Computed values

NdCoGe3 in I4mm
functional: DFT-r2SCAN
⟨q_Bader⟩(Nd): 1.56 e
⟨q_Bader⟩(Co): -0.47 e
⟨q_Bader⟩(Ge): -0.36 e

CaMnAl11 in No. 12
functional: DFT-r2SCAN
⟨q_Bader⟩(Ca): 1.33 e
⟨q_Bader⟩(Mn): -1.17 e
⟨q_Bader⟩(Al): -0.01 e

Ca2SiS4 in No. 62
functional: DFT-r2SCAN
⟨q_Bader⟩(Ca): 1.55 e
⟨q_Bader⟩(Si): 2.71 e
⟨q_Bader⟩(S): -1.45 e

ZnGeTeO6 in No. 149
functional: DFT-r2SCAN
⟨q_Bader⟩(Zn): 1.47 e
⟨q_Bader⟩(Ge): 2.54 e
⟨q_Bader⟩(Te): 3.43 e
⟨q_Bader⟩(O): -1.24 e

Tl5GaI6 in No. 12
functional: r2SCAN+rVV10
⟨q_Bader⟩(Tl): 0.58 e
⟨q_Bader⟩(Ga): 0.57 e
⟨q_Bader⟩(I): -0.58 e

LaVSi in No. 129
functional: DFT-r2SCAN
⟨q_Bader⟩(La): 1.08 e
⟨q_Bader⟩(V): 0.68 e
⟨q_Bader⟩(Si): -1.76 e

ZrRh3Ga2 in No. 164
functional: DFT-r2SCAN
⟨q_Bader⟩(Zr): 1.69 e
⟨q_Bader⟩(Rh): -0.86 e
⟨q_Bader⟩(Ga): 0.44 e

Nd5Ir3 in No. 130
functional: DFT-r2SCAN
⟨q_Bader⟩(Nd): 1.29 e
⟨q_Bader⟩(Ir): -2.15 e